Calculated properties

formula, symmetry, theory, result
Cu3OF5, P-1, r²SCAN, local magnetic moment on O 0.38 μB
Fe2NiRh5, I4/mmm, r²SCAN, local magnetic moment on Fe 3.34 μB; local magnetic moment on Ni 0.84 μB
Hf2V3Ge, "P6_3/mmc, No. 194", r²SCAN, local magnetic moment on Hf -0.04 μB
CrPd14Au, P4/mmm, r²SCAN, local magnetic moment on Cr 3.33 μB
Rb3TlCe3S8, "R-3m, No. 166", r2SCAN+rVV10, local magnetic moment on Ce 0.65 μB
Nb4FeRu5, C2/m, r²SCAN, local magnetic moment on Fe 2.31 μB
NiRhCu3, Cc, r²SCAN, local magnetic moment on Ni 0.52 μB; local magnetic moment on Rh 0.30 μB
Eu3Sb5O12, "I-43m, No. 217", r²SCAN, local magnetic moment on Eu 5.96 μB
CuFe3Cr8S16, P-4m2, r²SCAN, local magnetic moment on Cu -0.10 μB
Y4CoAl, "F-43m, No. 216", r²SCAN, local magnetic moment on Co -0.59 μB
Ti12RhIn3, "P4/mmm, No. 123", r²SCAN, local magnetic moment on Rh -0.08 μB
FeNi4Pt4, "I4/mmm, No. 139", r²SCAN, local magnetic moment on Fe 3.36 μB; local magnetic moment on Ni 0.91 μB; local magnetic moment on Pt 0.37 μB
Ni5RuPt4, "P4/mmm, No. 123", r²SCAN, local magnetic moment on Ru -0.12 μB
Fr2NaYbF6, "Fm-3m, No. 225", r²SCAN, local magnetic moment on Yb 0.96 μB
TlAgIrF6, C2, r²SCAN, local magnetic moment on Ir 0.50 μB
Li3CeBr6, "C2, No. 5", r2SCAN+U, local magnetic moment on Ce 1.01 μB
AcAl2AmO6, P42/ncm, r²SCAN, local magnetic moment on Am 5.61 μB
CoPd12Zn3, "P4/mmm, No. 123", r²SCAN, local magnetic moment on Co 2.30 μB
Tl6PuO12, "R-3, No. 148", r²SCAN, local magnetic moment on Pu 1.30 μB
BaYCoMnO5, "P4mm, No. 99", r2SCAN+U, local magnetic moment on Co -2.36 μB; local magnetic moment on Mn 3.52 μB
CeGd3S4, "C2/m, No. 12", r²SCAN, local magnetic moment on Ce -1.01 μB
Fe2Pd2Au, "C2/m, No. 12", r²SCAN, local magnetic moment on Fe 3.28 μB; local magnetic moment on Pd 0.31 μB; local magnetic moment on Au 0.07 μB
Ba3SrRh2O9, "P-3m1, No. 164", r²SCAN, local magnetic moment on Rh 0.91 μB
MnPtCu2, "I4/mmm, No. 139", r²SCAN, local magnetic moment on Mn 3.97 μB; local magnetic moment on Pt 0.19 μB; local magnetic moment on Cu 0.07 μB